Relaxed structures from a DFT study of O on As's site at the As core of the 90° Shockley partial in BAs (F-43m)

They can include metastable forms and reference structures, such as a clean host or a free molecule. Learned potentials proposed many of the starting structures, and made any amorphous part.

The defect in the dipole's cell (As287B288O), relaxed in r2SCAN:
576
Lattice="16.5858 -16.6472 0.0114 18.557 16.6472 -0.0169 0 0 13.5337" pbc="T T T"
As 17.323 -14.203 0.018
B 19.238 -13.494 0.021
As 13.275 -11.449 0.015
As 19.151 -11.421 0.015
B 15.23 -10.741 0.017
B 21.069 -10.7 0.01
As 9.278 -8.685 0.019
As 15.2 -8.657 0.014
As 21.043 -8.644 0.008
B 17.16 -7.965 0.013
As 17.184 -5.887 0.014
As 22.994 -5.907 0.005
B 24.938 -5.253 0.019
B 7.259 -5.172 0.01
B 13.264 -5.176 0.01
B 19.148 -5.197 0.011
As 24.978 -3.205 0.037
As 7.191 -3.079 0.002
As 13.346 -3.087 0.011
As 19.236 -3.123 0.015
B 3.214 -2.43 0.019
B 15.36 -2.415 0.013
B 21.206 -2.435 0.01
As 21.419 -0.365 0.003
As 15.582 -0.339 0.027
B 0.98 0.355 0.022
B 17.568 0.351 0.012
As 17.798 2.424 0.015
As 23.722 2.37 0.016
As 29.967 2.365 0.007
As 6.49 2.49 0.004
As 12.066 2.554 0.022
B 19.787 3.117 0.017
B 31.917 3.118 0.003
B 14.003 3.178 0.009
As 25.837 5.127 0.028
As 14.078 5.23 0.003
As 19.892 5.193 0.012
B 27.829 5.836 0.009
B 16.022 5.903 0.004
B 21.874 5.874 0.017
As 16.053 7.966 -0.002
As 21.907 7.96 0.009
B 23.877 8.65 0.013
B 17.995 8.66 -0.001
As 17.975 10.733 -0.008
As 23.861 10.749 0.003
B 19.914 11.432 -0.003
As 19.834 13.51 -0.007
B 26.911 -2.568 0.091
As 2.983 -0.337 0.059
B 6.742 0.394 0.076
B 25.788 3.009 0.057
B 11.608 0.569 0.297
As 27.164 -0.585 0.497
B 9.953 0.564 0.993
As 9.327 2.542 1.525
As 10.306 -3.007 1.591
As 29.469 -0.556 1.551
B 7.363 5.969 1.641
As 14.394 -14.216 1.7
B 16.325 -13.503 1.707
As 16.23 -11.429 1.706
As 22.038 -11.395 1.691
B 12.249 -10.787 1.708
B 18.168 -10.731 1.705
As 12.234 -8.674 1.7
As 18.136 -8.658 1.703
As 23.932 -8.647 1.676
B 8.29 -7.967 1.713
B 14.209 -7.97 1.707
B 20.078 -7.961 1.701
B 25.876 -8.002 1.69
As 25.875 -5.976 1.697
As 14.231 -5.874 1.708
As 20.097 -5.895 1.702
As 8.291 -5.84 1.698
B 27.806 -5.321 1.73
B 16.214 -5.193 1.707
B 22.046 -5.215 1.698
B 10.281 -5.126 1.651
As 4.244 -3.104 1.714
As 16.299 -3.111 1.713
As 22.113 -3.148 1.705
B 29.704 -2.582 1.68
B 24.062 -2.487 1.719
B 6.201 -2.366 1.727
B 12.389 -2.354 1.685
B 18.289 -2.425 1.707
As 24.196 -0.4 1.717
As 18.479 -0.349 1.71
B 20.469 0.343 1.695
B 33.201 0.343 1.654
B 14.701 0.365 1.731
As 14.904 2.442 1.704
As 20.737 2.413 1.711
As 3.637 2.456 1.705
B 28.857 2.974 1.706
B 16.867 3.125 1.707
B 22.768 3.084 1.719
B 5.517 3.195 1.686
B 11.18 3.307 1.682
As 28.82 5.113 1.699
As 16.968 5.198 1.699
As 22.853 5.17 1.714
As 11.204 5.312 1.687
B 24.855 5.833 1.729
B 13.141 5.941 1.687
B 18.93 5.89 1.702
As 13.155 7.982 1.683
As 18.967 7.967 1.695
As 24.877 7.952 1.709
B 15.089 8.659 1.685
B 20.926 8.661 1.699
As 15.068 10.715 1.676
As 20.91 10.746 1.692
B 16.991 11.421 1.679
B 22.866 11.453 1.696
As 16.912 13.491 1.667
B 18.825 14.2 1.678
As 18.598 16.292 1.677
As 27.805 -3.298 1.766
As 12.734 -0.281 1.77
B 3.96 0.376 1.764
As 26.717 2.312 1.791
As 6.029 -0.267 1.864
B 26.142 0.291 1.979
As 9.849 -0.236 3.029
B 8.35 3.277 3.247
B 9.406 -2.299 3.292
As 32.283 -0.381 3.332
B 30.262 0.305 3.295
As 8.329 5.3 3.311
As 17.324 -14.204 3.399
B 19.238 -13.492 3.403
As 13.277 -11.45 3.396
As 19.147 -11.424 3.397
B 15.232 -10.744 3.397
B 21.069 -10.721 3.39
As 9.278 -8.686 3.402
As 15.201 -8.66 3.396
As 21.036 -8.663 3.389
B 11.248 -7.956 3.389
B 17.159 -7.969 3.395
B 22.969 -7.981 3.375
As 17.182 -5.891 3.396
As 22.973 -5.942 3.385
As 11.258 -5.835 3.371
B 24.914 -5.319 3.383
B 13.253 -5.16 3.4
B 19.143 -5.202 3.395
B 7.31 -5.113 3.4
As 24.926 -3.3 3.393
As 30.648 -3.213 3.383
As 13.313 -3.063 3.41
As 19.225 -3.129 3.397
As 7.298 -2.974 3.392
B 3.197 -2.434 3.395
B 15.343 -2.407 3.409
B 21.187 -2.445 3.396
As 21.347 -0.368 3.398
As 2.963 -0.34 3.407
As 15.558 -0.332 3.45
B 23.296 0.303 3.39
B 0.982 0.356 3.378
B 11.793 0.396 3.446
B 17.565 0.352 3.426
As 17.8 2.426 3.404
As 23.71 2.363 3.437
As 29.965 2.378 3.372
As 12.028 2.484 3.372
As 6.467 2.557 3.393
B 13.978 3.143 3.391
B 19.791 3.116 3.404
B 31.921 3.116 3.373
As 25.84 5.125 3.446
As 14.064 5.212 3.382
As 19.895 5.195 3.397
B 27.836 5.834 3.401
B 16.014 5.89 3.387
B 21.88 5.878 3.403
B 10.251 5.968 3.372
As 10.252 7.991 3.38
As 16.048 7.956 3.379
As 21.915 7.971 3.393
B 12.198 8.631 3.383
B 17.99 8.654 3.383
B 23.892 8.666 3.399
As 12.194 10.659 3.391
As 17.971 10.728 3.374
As 23.888 10.781 3.387
B 14.106 11.379 3.378
B 19.909 11.427 3.379
As 19.827 13.504 3.371
B 15.943 14.18 3.361
B 26.827 -2.605 3.468
B 25.808 3.01 3.496
B 6.921 0.561 3.692
As 26.501 -0.605 3.798
B 8.567 0.555 4.401
As 9.189 2.522 4.926
As 10.294 -3.006 5.042
As 24.234 -0.568 4.965
As 29.495 -0.418 5.017
B 33.226 0.345 5.036
B 7.369 5.955 5.028
As 14.389 -14.218 5.085
B 16.322 -13.507 5.091
As 16.228 -11.432 5.091
As 22.034 -11.388 5.09
B 12.277 -10.753 5.089
B 18.166 -10.736 5.09
As 12.25 -8.657 5.081
As 18.131 -8.663 5.088
As 23.935 -8.652 5.063
B 8.289 -7.973 5.096
B 14.219 -7.961 5.087
B 20.072 -7.972 5.083
B 25.873 -7.989 5.08
As 25.875 -5.96 5.085
As 14.239 -5.872 5.086
As 20.087 -5.91 5.085
As 8.291 -5.848 5.088
B 27.816 -5.325 5.087
B 16.22 -5.193 5.089
B 22.031 -5.242 5.078
B 10.275 -5.128 5.069
As 27.809 -3.302 5.099
As 22.084 -3.192 5.084
As 4.222 -3.121 5.082
As 16.308 -3.114 5.092
B 24.024 -2.584 5.076
B 29.667 -2.515 5.056
B 6.159 -2.369 5.081
B 18.295 -2.425 5.092
B 12.342 -2.348 5.123
As 18.504 -0.35 5.11
B 20.486 0.344 5.104
B 3.837 0.371 5.117
As 14.888 2.443 5.095
As 20.738 2.415 5.103
As 3.631 2.461 5.086
B 16.862 3.121 5.092
B 22.759 3.089 5.112
B 28.953 3.079 5.096
B 5.519 3.213 5.089
B 11.128 3.177 5.059
As 11.176 5.237 5.061
As 16.965 5.197 5.084
As 22.852 5.173 5.101
As 28.876 5.167 5.086
B 24.852 5.836 5.123
B 13.123 5.898 5.075
B 18.929 5.886 5.087
As 13.15 7.946 5.074
As 18.965 7.964 5.079
As 24.876 7.952 5.098
B 15.088 8.635 5.07
B 20.924 8.656 5.082
As 15.077 10.691 5.062
As 20.905 10.74 5.073
B 16.996 11.416 5.065
B 22.857 11.442 5.076
As 16.928 13.49 5.055
B 18.84 14.2 5.063
As 18.629 16.294 5.054
As 5.793 -0.286 5.17
As 12.503 -0.258 5.246
B 14.585 0.372 5.154
As 26.989 2.332 5.169
B 27.551 0.296 5.255
As 8.673 -0.266 6.406
As 30.652 -3.226 6.732
B 9.138 -2.33 6.666
As 32.351 -0.377 6.733
B 30.41 0.297 6.69
B 8.346 3.257 6.66
As 8.32 5.286 6.716
B 10.249 5.95 6.75
B 14.109 11.371 6.743
B 15.948 14.178 6.739
As 17.322 -14.204 6.788
B 19.237 -13.495 6.789
As 13.282 -11.445 6.784
As 19.149 -11.422 6.783
B 15.235 -10.739 6.785
B 21.068 -10.703 6.777
As 9.281 -8.688 6.788
As 15.202 -8.655 6.782
As 21.04 -8.648 6.775
B 11.254 -7.968 6.771
B 17.16 -7.966 6.781
B 22.977 -7.962 6.758
As 11.272 -5.857 6.753
As 17.182 -5.887 6.783
As 22.989 -5.915 6.769
B 24.935 -5.261 6.776
B 7.258 -5.172 6.778
B 13.265 -5.176 6.778
B 19.146 -5.201 6.78
As 24.972 -3.215 6.787
As 7.19 -3.079 6.769
As 13.347 -3.087 6.78
As 19.23 -3.125 6.783
B 26.931 -2.621 6.791
B 3.214 -2.429 6.789
B 15.363 -2.414 6.784
B 21.2 -2.45 6.777
As 21.461 -0.382 6.761
As 2.982 -0.337 6.831
As 15.588 -0.338 6.802
B 23.524 0.291 6.764
B 0.979 0.354 6.797
B 6.739 0.394 6.843
B 17.58 0.35 6.794
As 17.801 2.424 6.787
As 23.771 2.354 6.775
As 29.993 2.368 6.781
As 6.488 2.489 6.772
As 12.065 2.554 6.791
B 19.791 3.114 6.791
B 31.932 3.124 6.774
B 14.002 3.178 6.779
As 25.861 5.089 6.809
As 14.077 5.23 6.774
As 19.893 5.191 6.783
B 27.84 5.832 6.78
B 16.021 5.903 6.773
B 21.876 5.871 6.788
As 10.251 7.982 6.755
As 16.053 7.965 6.768
As 21.907 7.959 6.778
B 12.195 8.632 6.764
B 23.877 8.65 6.783
B 17.995 8.66 6.768
As 12.189 10.666 6.768
As 17.976 10.733 6.762
As 23.86 10.749 6.771
B 19.914 11.433 6.766
As 19.835 13.511 6.763
B 25.852 2.935 6.853
As 27.218 -0.629 7.039
B 11.607 0.569 7.065
B 9.951 0.563 7.76
As 29.468 -0.564 8.267
As 9.325 2.541 8.293
As 23.933 -8.641 8.445
B 10.282 -5.127 8.418
As 10.306 -3.007 8.358
B 29.713 -2.585 8.421
B 33.207 0.343 8.449
B 7.363 5.973 8.409
As 16.913 13.49 8.442
As 14.397 -14.217 8.476
B 16.327 -13.503 8.479
As 16.231 -11.429 8.475
As 22.039 -11.392 8.46
B 12.251 -10.789 8.475
B 18.169 -10.73 8.474
As 12.235 -8.675 8.468
As 18.137 -8.657 8.471
B 8.291 -7.969 8.479
B 14.211 -7.97 8.475
B 20.079 -7.959 8.469
B 25.874 -7.991 8.459
As 25.877 -5.958 8.466
As 14.233 -5.874 8.476
As 20.1 -5.896 8.471
As 8.292 -5.841 8.465
B 27.813 -5.329 8.481
B 16.218 -5.192 8.477
B 22.047 -5.215 8.464
As 27.82 -3.313 8.486
As 22.113 -3.155 8.466
As 4.243 -3.103 8.483
As 16.306 -3.11 8.483
B 24.049 -2.499 8.472
B 6.2 -2.366 8.495
B 12.389 -2.354 8.453
B 18.302 -2.425 8.481
As 18.519 -0.353 8.485
As 24.302 -0.45 8.51
As 12.733 -0.281 8.537
B 20.545 0.337 8.481
B 3.96 0.377 8.534
B 14.7 0.365 8.5
As 14.903 2.442 8.473
As 20.763 2.408 8.476
As 3.637 2.457 8.473
B 28.863 2.965 8.48
B 16.866 3.125 8.475
B 22.796 3.067 8.483
B 5.517 3.197 8.454
B 11.178 3.307 8.451
As 28.826 5.105 8.466
As 16.967 5.199 8.467
As 22.865 5.159 8.475
As 11.203 5.312 8.457
B 24.865 5.82 8.492
B 13.142 5.939 8.462
B 18.929 5.89 8.47
As 24.881 7.945 8.473
As 13.157 7.977 8.464
As 18.967 7.968 8.463
B 15.09 8.658 8.458
B 20.926 8.661 8.465
As 15.07 10.715 8.451
As 20.91 10.746 8.46
B 16.992 11.42 8.451
B 22.865 11.455 8.463
B 18.826 14.2 8.452
As 18.601 16.292 8.463
As 6.029 -0.266 8.633
As 26.788 2.164 8.603
B 26.329 -0.08 8.778
O 26.843 -0.896 9.827
As 9.848 -0.237 9.795
B 26.837 -2.331 10.045
B 8.35 3.28 10.015
B 22.98 -7.955 10.143
As 11.258 -5.836 10.138
As 24.971 -3.197 10.149
B 9.406 -2.299 10.059
As 32.236 -0.385 10.11
B 30.166 0.296 10.061
As 29.95 2.372 10.144
As 12.028 2.483 10.139
B 31.913 3.109 10.146
As 8.329 5.304 10.079
B 10.25 5.975 10.14
As 10.25 8.002 10.148
As 16.047 7.957 10.149
As 17.971 10.729 10.144
B 14.096 11.391 10.147
B 19.908 11.427 10.148
As 19.825 13.504 10.142
B 15.927 14.183 10.131
As 17.327 -14.202 10.17
B 19.24 -13.488 10.173
As 13.273 -11.456 10.165
As 19.151 -11.419 10.165
B 15.229 -10.746 10.166
B 21.074 -10.711 10.158
As 9.279 -8.689 10.167
As 15.202 -8.661 10.164
As 21.046 -8.649 10.157
B 11.248 -7.957 10.155
B 17.162 -7.967 10.163
As 17.188 -5.888 10.165
As 22.996 -5.904 10.152
B 13.254 -5.161 10.167
B 19.153 -5.196 10.164
B 24.94 -5.246 10.151
B 7.31 -5.113 10.166
As 30.627 -3.201 10.151
As 13.314 -3.063 10.177
As 19.247 -3.122 10.171
As 7.298 -2.974 10.159
B 3.196 -2.433 10.165
B 15.346 -2.407 10.176
B 21.22 -2.436 10.171
As 21.451 -0.369 10.194
As 2.964 -0.339 10.18
As 15.564 -0.332 10.212
B 23.464 0.291 10.218
B 0.985 0.357 10.155
B 11.791 0.396 10.212
B 17.576 0.351 10.186
As 17.805 2.425 10.166
As 23.743 2.358 10.201
As 6.468 2.559 10.16
B 25.816 2.976 10.237
B 13.977 3.143 10.16
B 19.798 3.113 10.164
As 25.85 5.105 10.2
As 14.064 5.211 10.154
As 19.898 5.193 10.159
B 27.835 5.83 10.162
B 16.014 5.891 10.155
B 21.883 5.875 10.162
As 21.917 7.968 10.155
B 12.191 8.651 10.158
B 17.99 8.655 10.152
B 23.893 8.667 10.159
As 12.179 10.689 10.164
As 23.888 10.782 10.151
B 6.923 0.563 10.459
B 8.568 0.556 11.167
As 9.19 2.524 11.693
As 12.245 -8.663 11.847
As 23.938 -8.64 11.829
B 25.873 -7.967 11.844
As 25.87 -5.929 11.848
B 22.057 -5.206 11.849
B 27.779 -5.225 11.835
B 10.275 -5.128 11.834
As 27.74 -3.15 11.82
As 4.223 -3.121 11.849
As 10.294 -3.007 11.808
B 29.635 -2.494 11.825
B 6.16 -2.369 11.848
As 29.3 -0.428 11.762
B 33.199 0.344 11.801
B 11.129 3.179 11.825
As 11.176 5.24 11.826
As 16.966 5.197 11.848
B 13.12 5.905 11.843
B 18.93 5.886 11.85
B 7.371 5.964 11.795
As 13.144 7.959 11.842
As 18.966 7.964 11.844
B 15.084 8.642 11.838
B 20.925 8.654 11.846
As 15.068 10.699 11.829
As 20.906 10.738 11.839
B 16.989 11.418 11.832
B 22.858 11.441 11.841
As 16.914 13.492 11.824
B 18.83 14.201 11.832
As 18.614 16.293 11.821
As 14.383 -14.219 11.853
B 16.32 -13.507 11.86
As 16.228 -11.431 11.858
As 22.037 -11.383 11.857
B 12.266 -10.764 11.856
B 18.168 -10.731 11.857
As 18.137 -8.656 11.855
B 8.288 -7.972 11.859
B 14.216 -7.965 11.854
B 20.081 -7.958 11.85
As 14.238 -5.874 11.852
As 20.106 -5.891 11.853
As 8.291 -5.848 11.854
B 16.221 -5.194 11.855
As 16.312 -3.115 11.858
As 22.142 -3.144 11.861
B 24.101 -2.48 11.863
B 18.302 -2.423 11.857
B 12.341 -2.349 11.889
As 24.468 -0.455 11.889
As 5.796 -0.285 11.937
As 18.511 -0.349 11.865
B 20.495 0.344 11.859
B 3.843 0.373 11.885
B 14.584 0.371 11.915
As 26.915 2.316 11.942
As 14.889 2.441 11.859
As 20.74 2.416 11.861
As 3.634 2.463 11.854
B 16.862 3.121 11.854
B 22.757 3.093 11.866
B 28.915 3.053 11.861
B 5.522 3.217 11.856
As 22.85 5.175 11.86
As 28.857 5.153 11.852
B 24.849 5.844 11.869
As 24.874 7.956 11.854
As 12.502 -0.259 12.01
B 27.307 0.309 12.234
As 8.675 -0.266 13.172
B 9.138 -2.33 13.432
B 30.316 0.29 13.432
B 8.347 3.259 13.426
B 11.252 -7.968 13.537
B 22.979 -7.957 13.525
As 11.271 -5.858 13.519
As 30.623 -3.214 13.5
As 32.294 -0.377 13.479
B 23.43 0.302 13.512
As 8.321 5.288 13.481
B 10.25 5.954 13.513
As 10.249 7.988 13.515
B 12.182 8.664 13.522
As 12.165 10.717 13.519
B 14.096 11.385 13.508
B 15.925 14.182 13.505
